AuPd3 (Cmmm), at 3 GPa / LDA (VWN) / density of electronic states g(E) within roughly 0.2 eV on either side of the Fermi level: 1.512 states/eV per atom / average band velocity magnitude at EF: 2.724 10⁵ m/s
SrYFe₂O₅ (P4/mmm) / HSE06 hybrid DFT / ΔHf: -2.46 eV per atom
SrPtGe (P2₁3) / r2SCAN+rVV10 / density of electronic states g(E) within roughly 0.4 eV on either side of the Fermi level: 0.244 states/eV per atom
Sr₂In₆Ga (P3̄m1) / MACE-MPA-0 (machine-learned potential) / elastic stiffness c44: 12.06 GPa / Poisson's ratio from the Hill-averaged bulk and shear moduli: 0.342 / longitudinal wave velocity of the polycrystalline aggregate: 2.799 km/s / isotropic aggregate VS: 1.371 km/s / elastic Debye temperature θD: 150.5 K